formula, symmetry, system, theory, remark, formation energy [eV per atom]
CoFe4NiPt2, #8, -, PBEsol, -, -0.09
VSn3S8, P-3m1, -, LDA, doubtful: it includes the strain energy of another functional's geometry, -0.56
BiSSbTe2, #12, -, PBE+D3(BJ), -, -0.20
SnPbSi3Ge5, Cm, -, PET-OMAD-S (machine-learned potential), -, 0.11
Mg2O4SnZn, #123, -, r²SCAN, -, -1.84
2H-MoTe2, #194, "2D form, 1 layer", rev-vdW-DF2, -, -0.09
ordered In0.8Ga0.2Sb0.6P0.4, #44, -, rSCAN, doubtful: it includes the strain energy of another functional's geometry, -0.26
ordered Na0.5Li0.5Si2N3, #8, -, PBE, doubtful: it includes the strain energy of another functional's geometry, -1.10